The reaction N-H* + InMe3 → N-InMe2* + CH4 (first ligand exchange) on GaN(10-10) passivated with one NH2 group per top-layer Ga and one H atom per top-layer N (lateral cell size 0.99 nm²) was studied in RPBE//r²SCAN+rVV10 (remark: r2SCAN+rVV10 missed its lab check on barriers; a lower path may exist), where its activation energy E_a measured from the adsorbed state equals 1.35 eV, its ΔE_TS (vs. separated reactants) equals 1.51 eV, its transition-state energy relative to the adsorbed products equals 1.73 eV and its effective barrier with desorption included (largest climb from any state to a later one along the reaction path) equals 1.51 eV.